{"formula": "ZnBePbSe3", "sg": "P3m1, no. 156", "xc": "TASK", "reciprocal of the direction-averaged inverse hole effective mass [m0]": 0.459}
{"formula": "Sn3Ag4Se8", "sg": "R-3m, no. 166", "case": "-2.4% biaxial strain in the (11-20) plane", "xc": "DFT-r2SCAN", "theoretical VBM–CBM gap [eV]": 0.0}
{"formula": "C12H12Br2Cl2AgN2", "sg": "P-1, no. 2", "xc": "r2SCAN+D3(BJ)", "density ρ [g/cm^3]": 2.284, "average nearest-neighbor distance [Å]": 1.310, "a-axis lattice constant [Å]": 6.221, "length of lattice vector b [Å]": 7.260, "c-axis length [Å]": 9.659, "Ag-site bond length averaged over the 2 nearest neighbours [Å]": 2.193}
{"formula": "ordered Sn0.6Si0.4", "sg": "R3m, no. 160", "case": "+1.6% uniaxial strain along [11-20]", "xc": "DFT-r2SCAN", "a-axis lattice constant [Å]": 4.330, "c-axis length [Å]": 52.89, "density ρ [g/cm^3]": 4.731, "average nearest-neighbor distance [Å]": 2.576, "minimum distance from Sn to its nearest neighbors [Å]": 2.592, "longest Sn–X distance (X = first-shell neighbor) [Å]": 2.847}
{"formula": "Ag12PtNi", "sg": "P-1, no. 2", "xc": "DFT-PBEsol", "N(E) within ~0.4 eV of E_F [states/eV per atom]": 0.440}
{"formula": "Co10VTa5", "sg": "Immm, no. 71", "xc": "DFT-r2SCAN", "remark": "doubtful: it relaxed to a cell whose proportions differ from the given one's by over 8%", "magnetic moment per atom [μB/atom]": 0.6}
{"formula": "TiMn2CoO6", "sg": "R3, no. 146", "xc": "PET-OMat-S (machine-learned potential)", "remark": "without LO-TO splitting", "highest Γ-point phonon frequency [cm⁻¹]": 637}
{"formula": "LaNiO2", "sg": "P4/mmm", "xc": "PBEsol+U", "N(E) within ~0.2 eV of E_F [states/eV per atom]": 0.108, "DOS spin polarization near E_F [%]": 51.79, "largest on-site spin moment [μB]": 0.953}
{"formula": "ordered SrCd0.5Zn0.5OS", "sg": "P3m1, no. 156", "xc": "DFT-HSE06", "bulk modulus B [GPa]": 65}
{"formula": "VCu3S3Te", "sg": "R3m, no. 160", "xc": "DD-RSH-CAM", "theoretical VBM–CBM gap [eV]": 1.9}
{"formula": "ordered Mg0.25Cd0.25Zn0.5S", "sg": "R3m, no. 160", "case": "-0.75% biaxial strain in the (0001) plane", "xc": "DFT (LDA)", "reciprocal of the direction-averaged inverse hole effective mass [m0]": 0.511}
{"formula": "PtZrS4", "sg": "C2/m, no. 12", "xc": "r2SCAN+D3(BJ)", "CBM effective mass [m0]": 0.80}